1. SbAsP6 [R3]: r²SCAN second-order elastic constant C44 36.49 GPa, ΔE_mix vs. R3 AsP3 and R3 SbP3 8.088 meV/atom, ν_VRH 0.291, polycrystalline longitudinal elastic wave velocity v_l 4.295 km/s, polycrystalline transverse sound velocity 2.334 km/s, θ_D from elastic constants 276.7 K
2. ScTi3Ni8 [R3m]: SevenNet-l3i5 (machine-learned potential) second-order elastic constant C44 55.24 GPa, maximum zone-centre phonon frequency ω_max of the modelled cell 351.6 1/cm, ν_VRH 0.335, polycrystalline longitudinal elastic wave velocity v_l 5.830 km/s, polycrystalline transverse sound velocity 2.904 km/s, θ_D from elastic constants 415.9 K
3. SrCaPtAl [R3m]: MACE-MPA-0 (machine-learned potential) second-order elastic constant C44 10.78 GPa, ν_VRH 0.312, polycrystalline longitudinal elastic wave velocity v_l 3.033 km/s, polycrystalline transverse sound velocity 1.586 km/s, θ_D from elastic constants 167.5 K
4. KSrBi [P4/nmm]: PET-OMAD-S (machine-learned potential) second-order elastic constant C44 3.64 GPa, ν_VRH 0.316, polycrystalline longitudinal elastic wave velocity v_l 2.278 km/s, polycrystalline transverse sound velocity 1.181 km/s, θ_D from elastic constants 110.9 K
5. SrNi2Sb2 [P4/nmm]: PET-OMat-S (machine-learned potential) second-order elastic constant C44 2.06 GPa, ν_VRH 0.426
6. Ga3Al4N7 [R-3m]: PET-OMat-S (machine-learned potential) second-order elastic constant C44 134.3 GPa, ν_VRH 0.211
7. Mg2FeGa3 [P6_3/mmc]: MACE-MPA-0 (machine-learned potential) second-order elastic constant C44 42.72 GPa, ν_VRH 0.252, polycrystalline longitudinal elastic wave velocity v_l 4.679 km/s, polycrystalline transverse sound velocity 2.694 km/s, θ_D from elastic constants 350.4 K
8. Fe3Co2PtNi6 [P3m1]: EAM (force field) second-order elastic constant C44 51.24 GPa, ν_VRH 0.340